Simulation summary

1. NaInSe₂ (space group R3̄m, No. 166), under biaxial strain of -2.4% in the (0001) plane: HSE06@PBE theoretical smallest direct gap 2.077 eV